Sr₄InN (Cmcm)
functional: r2SCAN+rVV10
Drude plasma energy ħΩ_p: 1.78 eV
√⟨v_F²⟩: 2.80 ×10⁵ m/s
ρ0 × λ: 49.9 ×10⁻¹⁶ Ω m²
lowest Drude plasma frequency: 0.84 eV
ħω_p (max): 2.62 eV
figure of merit ρλ along the optimal transport axis: 26.4 ×10⁻¹⁶ Ω m²